Simulation summary

Within r2SCAN+rVV10 with HSE06 band edges, a barium self-interstitial (Ba_i) in BaPdS2 (Cmcm, orthorhombic) (remark: further charges may be stable) is found to have a unpaired electrons (charge +2) of 0.00 and a unpaired electrons (charge +1) of 1.

Within r2SCAN with HSE06 band edges, interstitial Sn in TiSn3O8 (Immm) (remark: further charges may be stable) is found to have a unpaired electrons (charge +4) of 0.00, a unpaired electrons (charge +3) of 1 and a unpaired electrons (charge +2) of 0.00.

Within r2SCAN+rVV10 with HSE06 band edges, interstitial V in V2O5 (Pnma) (remark: further charges may be stable) is found to have a unpaired electrons (charge +5) of 0.00, a unpaired electrons (charge +4) of 1, a unpaired electrons (charge +3) of 2, a unpaired electrons (charge +2) of 1 and a unpaired electrons (charge +1) of 4.

An iron atom occupying a zinc lattice site (Fe_Zn) in ordered Cd0.5Zn0.5Te (P3m1, trigonal) was studied in r2SCAN+rVV10 with HSE06 band edges, where its unpaired electrons (charge +1) equals 5, its unpaired electrons (charge 0) equals 4 and its unpaired electrons (charge -1) equals 3.

Within r2SCAN with HSE06 band edges, an antimony atom occupying a tellurium lattice site (Sb_Te) in Ba2SrTeO6 (R-3, rhombohedral) is found to have a unpaired electrons (charge +1) of 0.00, a unpaired electrons (charge 0) of 1 and a unpaired electrons (charge -1) of 0.00.

Mn on Al's site in Al5As3S3 (Pmm2) (site 2h at 0.5 0.18 0.5) was studied in r2SCAN with HSE06 band edges, where its unpaired electrons (charge +1) equals 3, its unpaired electrons (charge 0) equals 4 and its unpaired electrons (charge -1) equals 5.

Zr on La's site in LaSeF (P63/mmc) was studied in r2SCAN with HSE06 band edges (remark: further charges may be stable), where its unpaired electrons (charge +1) equals 0.00 and its unpaired electrons (charge 0) equals 1.

Interstitial Rh in Ba4RhSbO8 (Cmmm) was studied in r2SCAN with HSE06 band edges (remark: further charges may be stable), where its unpaired electrons (charge +2) equals 1.

Within r2SCAN with HSE06 band edges, an interstitial lithium atom (Li_i) in bismuth(III) oxide (P21/c, monoclinic) (remark: further charges may be stable) is found to have a unpaired electrons (charge +1) of 0.00 and a unpaired electrons (charge 0) of 1.

A fluorine atom occupying a selenium lattice site (F_Se) in Mg3Te2Se (Cc, monoclinic) was studied in r2SCAN+rVV10 with HSE06 band edges, where its unpaired electrons (charge +1) equals 0.00, its unpaired electrons (charge 0) equals 1 and its unpaired electrons (charge -1) equals 0.00.

Within r2SCAN with HSE06 band edges, a chromium atom occupying an aluminum lattice site (Cr_Al) in aluminum nitride (P42/mnm, tetragonal) is found to have a unpaired electrons (charge +2) of 1, a unpaired electrons (charge +1) of 2, a unpaired electrons (charge 0) of 3 and a unpaired electrons (charge -1) of 4.

A phosphorus self-interstitial (P_i) in K3Na2SnP3 (Cmce, orthorhombic) was studied in r2SCAN+rVV10 with HSE06 band edges, where its unpaired electrons (charge +2) equals 1, its unpaired electrons (charge +1) equals 0.00, its unpaired electrons (charge 0) equals 1 and its unpaired electrons (charge -1) equals 0.00.